1. monoclinic Ni3(PO4)(P2O7) in P21/c: r2SCAN with the gap of HSE06, with independent particles film's extinction coefficient k at 365 nm 0.30, film's refractive index n at 365 nm 1.78